Simulation summary

Crystal, Functional, Absorption length at 30.4 nm (TDDFT) [nm], Absorption length at 58.4 nm (TDDFT) [nm], Reflectivity at 30.4 nm (TDDFT) [%], Reflectivity at 58.4 nm (TDDFT) [%]
post-perovskite calcium iridate, r2SCAN meta-GGA, 11.2, 7.8, 4.1, 8.1